O on N's site with added H near the interface of Al2O3 on GaN(0001) (at a depth of 4.1 Å in GaN, measured from interface 1 between its Ga face (0001) and Al₂O₃) was studied in HSE06 (remark: one site in one model; this method missed its lab check), where its one third of the trace of the 69Ga hyperfine tensor A, atom with the most spin, charge state +1 equals 986.7 MHz.
Within HSE06, V_Al near the Si₃N₄/Al₀.₂₅Ga₀.₇₅N interface on the polar faces of Al₀.₂₅Ga₀.₇₅N (IF 1, metal-face (0001) Al₀.₂₅Ga₀.₇₅N against Si₃N₄, depth 5.8 Å in Al₀.₂₅Ga₀.₇₅N, NN: 4 N) (remark: one site in one model; the defect moves or rebonds away from this site; this method missed its lab check) is found to have a one third of the trace of the 69Ga hyperfine tensor A, atom with the most spin, charge state +2 of 315.7 MHz.
an N vacancy with added H near the interface of Si3N4 on the polar faces of GaN (6.0 Å into the GaN from interface 2, the N face, (000-1), of GaN against Si3N4) was studied in HSE06 (remark: one site in one model; this method missed its lab check), where its one third of the trace of the 69Ga hyperfine tensor A, atom with the most spin, charge state +1 equals 911.9 MHz.
Within HSE06, a V_N–2H complex near the Al₂SiO₅/GaN(0001) interface (at a depth of 1.5 Å in GaN, measured from interface 1 between its Ga face (0001) and Al₂SiO₅) (remark: one site in one model; the passivant doesn't stay bonded at the defect; the defect moves or rebonds away from this site; this method missed its lab check) is found to have a one third of the trace of the 69Ga hyperfine tensor A, atom with the most spin, charge state +4 of 4955.0 MHz.
gallium on the arsenic site near the Al₂O₃/In₀.₅Ga₀.₅As(110) interface (distance into In₀.₅Ga₀.₅As from interface 2 of 9.1 Å, interface 2 being the lower (110) face of In₀.₅Ga₀.₅As against Al₂O₃, neighbours 2 Ga + 2 In) was studied in HSE06 (remark: one site in one model; this method missed its lab check), where its one third of the trace of the 69Ga hyperfine tensor A, atom with the most spin, charge state +1 equals -64.0 MHz.
an As vacancy near the interface of pseudomorphic Al₀.₂₅Ga₀.₇₅As on GaAs(001) (6.4 Å inside the GaAs layer from interface no. 1, 4-fold Ga coordination) was studied in HSE06 (remark: one site in one model; this method missed its lab check), where its one third of the trace of the 69Ga hyperfine tensor A, atom with the most spin, charge state 0 equals 1803.9 MHz.